DFT results

Formula, Space group, Case, Functional, Surface energy per unit area [J/m2]
Ti-Pt compound TiPt5, Cmmm, "(100)-oriented surface, 3.9 Å thick film", r2SCAN+SOC, 2.26